Computed values

When a neutral Re-on-Si antisite (6-fold site) in TiReSi in P-62m (27-atom cell) is calculated with r2SCAN+D3(BJ)-ATM, the N(E) within ~0.4 eV of EF is 0.338 states/eV per atom.
When the point defect Te(Ge) (q = 0) (site 1 of 2) in ordered Sn0.5Ge0.5Te in Pm (cell size N_atoms = 24) is calculated with SCAN, the computed energy gap between occupied and unoccupied states is 0.000 eV.
We ran PET-OMat-S (machine-learned potential) on the point defect Nb(Zr) (site 2 of 2) in ordered Hf0.25Zr0.75O2 in Pmm2 (1 out of 6) and found that its substitution energy E_sub is 3.46 eV.
We ran DFT (PBE) on β-cristobalite silica(110) surface in I-42d (8.9 Å slab) and found that its electron affinity (EA) is 4.55 eV. In the lab, SiO2 (amorphous) shows an electron affinity of 0.9 eV (300 K, approximate).
We ran vdW-DF-cx on Sr substituting for Sc in ScCu2N2Cl in P-6m2 (1 in 4) and found that its N(E) within ~0.4 eV of EF is 0.784 states/eV per atom.
We ran DFT (PBEsol) on the (11-20) surface of KMo2AgC2 in P-6m2 (4.7 Å film) and found that its surface energy γ is 1.32 J m⁻².
We ran DFT (PBE) on the point defect Te(Pt) (q = 0) (next to 6 Se) in a sheet of ordered PtSe1.5Te0.5 (pure-element reservoirs, 24-atom supercell) (remark: doubtful: it includes the strain energy of another functional's geometry) and found that its energy of formation is 1.54 eV.
We ran r2SCAN meta-GGA on the point defect V(In) (q = 0) (site 2 of 2) in Sc4In3N7 in C2/m (pure-element reservoirs, 42-atom supercell) (remark: doubtful: it includes the strain energy of another functional's geometry) and found that its energy of formation is 4.74 eV.